Computed values

BaSrZr2O6 [No. 99], lattice fixed to that of BaSrTi2O6 by DFT-PBEsol => electron effective mass m* 0.46 m0
C14H14N4O4 [No. 2] by r²SCAN+D3(BJ) (remark: doubtful) => electron effective mass m* 3.63 m0
As4SO7 [No. 2], under 1.5 GPa pressure by r²SCAN+D3(BJ) => electron effective mass m* 1.14 m0
ZrSn2PtS8 [No. 156], +3% strain applied along the [1-100] axis by r²SCAN+rVV10 (remark: doubtful) => electron effective mass m* 0.67 m0
Cu2MnSnS4 [No. 42] by DFT (r2SCAN) => electron effective mass m* 0.18 m0
Ga2AlB2As5 [Cm], +0.5% biaxial strain in the (010) plane by DFT (r2SCAN) (remark: doubtful: the k-points may have missed a band edge, or a crossing of bands) => electron effective mass m* 0.36 m0
BeHgZn3Te5 [Imm2] by DFT (r2SCAN) => electron effective mass m* 0.12 m0
Mg3Zn3Se4Te2 [No. 156] by AM05 => electron effective mass m* 0.14 m0
SnPt2Se6 [No. 12] by rev-vdW-DF2 (remark: doubtful: the gap is so narrow that the bands may be inverted) => electron effective mass m* 0.38 m0
double perovskite Sr2AlTaO6 [Fm-3m], +1% biaxial strain in the (110) plane by vdW-DF3-opt2 => electron effective mass m* 0.83 m0
LuBiC3N6 [R3] by hybrid DFT (HSE06) => electron effective mass m* 1.15 m0
OCl2 [No. 141], under 2 GPa pressure by vdW-DF2 => electron effective mass m* 0.38 m0